- Sr2Se3 (space group P-1, triclinic): PBEsol (remark: doubtful) static permittivity 22.1